Calculated properties

According to r²SCAN+rVV10, rhombohedral In3Se2 in R-3m has a density of 6.33 g/cm³, an energy above competing phases of 40 meV/atom, a cohesive energy of 3.15 eV/atom and a states at Fermi level of 0.24 per eV per atom.
According to r²SCAN+rVV10, monoclinic VW2O8 in C2/m has a density of 5.86 g/cm³, an energy above competing phases of 127 meV/atom, a cohesive energy of 6.35 eV/atom and a states at Fermi level of 0.12 per eV per atom.
At the DFT-r2SCAN level, MnP-type ruthenium monoarsenide shows a density of 9.60 g/cm³, an energy above competing phases of 32 meV/atom, a cohesive energy of 4.89 eV/atom and a states at Fermi level of 0.17 per eV per atom.
According to DFT-r2SCAN, hexagonal NdIr3B2 in P6/mmm has a density of 15.00 g/cm³, an energy above competing phases of 31 meV/atom and a states at Fermi level of 0.36 per eV per atom.